Computed values

## tetragonal La2Cd2PSbO2 (P4mm), O-site F (FO), 1 in 8
DFT-PBEsol results
energy of substitution: 0.52 eV

## tetragonal KFeFCl2 (P4/mmm), F-site S (SF), 1 in 6
DFT-r2SCAN results
energy of substitution: 4.02 eV

## monoclinic ordered In0.5Ga0.5Se0.875Te0.125 (Pm), In-site Pb (PbIn) (site 1 of 4), 1 in 8
HSE06+D3(BJ) results
remark: doubtful: it includes the strain energy of another functional's geometry
energy of substitution: 1.66 eV

## trigonal HfTaSnSe6 (P3m1), Sn-site Bi (BiSn), 1 in 4
SevenNet-l3i5 (machine-learned potential) results
remark: doubtful: it includes the strain energy of another functional's geometry
energy of substitution: 0.61 eV

## tetragonal PdNiGe (P4/nmm), Ge-site Cr (CrGe), 1 in 8
DFT (LDA) results
remark: doubtful: it includes the strain energy of another functional's geometry
energy of substitution: 3.15 eV

## δ-Al3Ni2 (P-3m1), Ni-site Pt (PtNi), 1 in 12
OFR2 results
remark: doubtful: it includes the strain energy of another functional's geometry
energy of substitution: -0.78 eV

## hexagonal IrPd5 (P-6m2), Pd-site Pt (PtPd) (site 2 of 3), 1 in 45
BEEF-vdW results
remark: doubtful: it includes the strain energy of another functional's geometry
energy of substitution: -0.04 eV

## monoclinic ordered Cd0.5Zn0.5O (P2), Cd-site Ga (GaCd) (site 2 of 2), 1 in 6
PET-OMat-S (machine-learned potential) results
energy of substitution: -1.19 eV

## stannite-type Cu2HgGeS4, Ge-site Co (CoGe), 1 in 5
DFT-PBEsol results
energy of substitution: 0.74 eV

## chalcopyrite silver aluminum disulfide, Ag-site Sn (SnAg), 1 in 8
BEEF-vdW results
energy of substitution: 1.90 eV

## Zr2AgIn (P4/mmm), Cu substituting for Ag, 1 in 8
DFT-PBEsol results
energy of substitution: 0.12 eV

## orthorhombic Nb2FePtSn2 (Fdd2), Sn-site P (PSn), 1 in 8
r²SCAN+rVV10 results
energy of substitution: 0.26 eV

## CdHg2ZnS4 (P3m1), Ga substituting for Cd, 1 in 4
r²SCAN+rVV10 results
energy of substitution: 0.61 eV

## tetragonal Nb5Se4 (I4/m), Nb-site Co (CoNb) (12-fold site), 1 in 15
DFT-HSE06 results
energy of substitution: 0.97 eV

## orthorhombic Zn2InPN4 (Pmn21), In-site Zr (ZrIn), 1 in 4
DFT-HSE06 results
remark: doubtful: it includes the strain energy of another functional's geometry
energy of substitution: -1.80 eV

## hexagonal Mg15Co (P-6m2), Mg-site Zn (ZnMg) (site 5 of 5), 1 in 45
MACE-MPA-0 (machine-learned potential) results
energy of substitution: -0.11 eV

## tetragonal LaTiPO (P4/nmm), La-site Y (YLa), 1 in 8
MS-PBEl results
remark: doubtful: it includes the strain energy of another functional's geometry
energy of substitution: 0.12 eV

## orthorhombic HfTi2SiO8 (Cmm2), Ti-site Bi (BiTi) (site 2 of 2), 1 in 4
SCAN+rVV10 results
remark: doubtful: it includes the strain energy of another functional's geometry
energy of substitution: 8.73 eV

## monoclinic ordered Sn0.2Ge0.8 (Cm), Sn-site Bi (BiSn) (site 1 of 2), 1 in 6
PET-OMAD-S (machine-learned potential) results
energy of substitution: 0.71 eV

## hexagonal Nb3S4 (P63/m), S-site Br (BrS) (6-fold site), 1 in 16
MS-B86bl results
remark: doubtful: it includes the strain energy of another functional's geometry
energy of substitution: 1.98 eV

## monoclinic HgIn2Se2Te2 (C2), In-site Ga (GaIn) (site 1 of 2), 1 in 10
PET-OMat-S+D3(BJ) (machine-learned potential) results
energy of substitution: -0.08 eV

## tetragonal Zn2TiO4 (dizinc titanate) (P4322), Zn-site Pt (PtZn) (6-fold site), 1 in 8
r²SCAN+D3(BJ)-ATM results
energy of substitution: 4.13 eV

## Mg5Al9 (R-3m), Zn substituting for Al (site 1 of 3), 1 in 36
DFT-PBEsol results
energy of substitution: -0.17 eV

## trigonal Au4Ag5InSn2 (P3m1), Sn-site Ga (GaSn) (site 1 of 2), 1 in 8
DFT-PBEsol results
energy of substitution: -0.43 eV